First-principles data

Rb2AgBiI6 (space group P-3) (gap: HSE06) was studied in the Bethe-Salpeter equation (on r2SCAN's bands, from HSE06's gap), where its energy of the lowest optically active exciton (with E_g from HSE06) equals 2.53 eV.

Within r2SCAN meta-GGA, half-Heusler NaMgP (space group F-43m) is found to have a calculated band-gap energy of 2.13 eV.

LiEuGaS3 (space group C2/m) was studied in r2SCAN meta-GGA, where its mass density equals 3.27 g/cc, its signed distance to the hull of all other phases (positive above) equals 193 meV/atom and its cohesive energy per atom equals 4.00 eV atom⁻¹.

ClO2F3 (space group Pnma) was studied in diffusion Monte Carlo on cohesion (with LDA's fixed nodes, against r2SCAN), where its DMC correction to the cohesive energy equals -0.27 eV atom⁻¹.

Within r2SCAN+rVV10, CsAuCl6 (space group R-3m) is found to have a V/N of 28.5 Å³ per atom.

Within r2SCAN meta-GGA, Li5Fe6P6 (space group Cmm2) is found to have a total magnetic moment per atom of 0.00 μB per atom.

Within r2SCAN meta-GGA, Na5Li(O2)3 (space group P-62m) is found to have an ε_∞ (r2SCAN) of 2.44.

Re3N3F14 (space group P1) was studied in r2SCAN meta-GGA, where its V/N equals 14.4 Å³ per atom.

NaCuTe (space group P4/nmm) was studied in r2SCAN+rVV10, where its enthalpy of formation equals -0.57 eV atom⁻¹.

Within r2SCAN meta-GGA, LiSrGaH6 (space group F-43m) is found to have a mass density of 2.83 g/cc and a cohesive energy per atom of 2.51 eV atom⁻¹.

Mn2Fe5O12 (space group R3) was studied in r2SCAN+U, where its mass density equals 5.14 g/cc, its signed distance to the hull of all other phases (positive above) equals 71 meV/atom and its electronic density of states at the Fermi level N(E_F) equals 0.11 per eV per atom.

Na4Au2O (space group I4/mmm) was studied in r2SCAN meta-GGA, where its total magnetic moment per atom equals 0.00 μB per atom.

VW8P (space group Imm2) (spin-unpolarized) was studied in r2SCAN meta-GGA, where its mass density equals 16.76 g/cc, its cohesive energy per atom equals 7.33 eV atom⁻¹ and its electronic density of states at the Fermi level N(E_F) equals 0.37 per eV per atom.

Within r2SCAN meta-GGA, ScBC (space group P-6m2) is found to have a total magnetic moment per atom of 0.00 μB per atom.

Within r2SCAN meta-GGA, Ta3W6As (space group P4/nmm) is found to have a mass density of 17.24 g/cc, a signed distance to the hull of all other phases (positive above) of 48 meV/atom, a cohesive energy per atom of 7.61 eV atom⁻¹ and an electronic density of states at the Fermi level N(E_F) of 0.27 per eV per atom.

Within DFT (PBE), CsCl-type PrHg (remark: 4f moments left out) is found to have a total magnetic moment per atom of 0.21 μB per atom.

Within r2SCAN+rVV10, CoPtS2Br2 (space group R-3m) is found to have an enthalpy of formation of -0.52 eV atom⁻¹.

LaIrSi3 (space group I4mm) was studied in r2SCAN meta-GGA, where its enthalpy of formation equals -0.89 eV atom⁻¹.

Within r2SCAN+rVV10, CeFe2P2 (space group I4/mmm) (remark: the magnetic order is undecided) is found to have a largest atom-resolved magnetic moment of 0.68 μ_B, a spontaneous magnetization of 0.04 T, an absolute spin polarisation at the Fermi level of 21 % and an energy gain of the FM state over the most stable alternative spin configuration of 0.0 meV per magnetic atom.

CsCuMg2Se3 (space group P42/mmc) was studied in HSE06 hybrid DFT, where its total magnetic moment per atom equals 0.00 μB per atom.

Within r2SCAN meta-GGA, EuNb2B6 (space group P6/mmm) is found to have a bulk modulus K of 223 GPa.

Within r2SCAN meta-GGA, Li5CrS3 (space group P4/nmm) is found to have an enthalpy of formation of -1.29 eV atom⁻¹.

Measurements on BaSi (Cmcm) find a density of 4.433 g/cm³ (X-ray). Within DFT (PBE), BaSi (space group Cmcm) is found to have a mass density of 4.35 g/cc, a signed distance to the hull of all other phases (positive above) of -39 meV/atom, a cohesive energy per atom of 3.67 eV atom⁻¹ and an electronic density of states at the Fermi level N(E_F) of 0.318 per eV per atom.

PbSnO2 (space group P4mm) was studied in DD-r2SCANH with spin-orbit coupling, where its calculated band-gap energy equals 1.14 eV.

SrTcSbF (space group P4/nmm) was studied in r2SCAN meta-GGA, where its enthalpy of formation equals -1.79 eV atom⁻¹.

When CuFe2O4 (I41/amd) is measured, the saturation magnetisation is 0.17 T (298 K, slow-cooled). Within r2SCAN+rVV10, CuFe2O4 (space group P2_1/m) is found to have a largest atom-resolved magnetic moment of 3.72 μ_B, a spontaneous magnetization of 0.16 T and an energy gain of the FM state over the most stable alternative spin configuration of -196 meV per magnetic atom.

Within r2SCAN meta-GGA, AcPt2Tl (space group Pmma) is found to have a total magnetic moment per atom of 0.00 μB per atom.

Within r2SCAN+U, rosiaite-type CaSb2O6 is found to have a mass density of 5.24 g/cc and a signed distance to the hull of all other phases (positive above) of -78 meV/atom.

Mn2(OH)3I (space group P2_1/m) was studied in r2SCAN+rVV10, where its calculated E_g^dir equals 2.20 eV.

Within DFT (PBE), Mn2Au (space group P6/mmm) is found to have an enthalpy of formation of 0.13 eV atom⁻¹.

YOBr (space group P4/nmm) was studied in vdW-DF3-opt2, where its V/N equals 19.9 Å³ per atom.

Within r2SCAN+U, LiCr2O5 (space group C2/c) is found to have a total magnetic moment per atom of 0.38 μB per atom.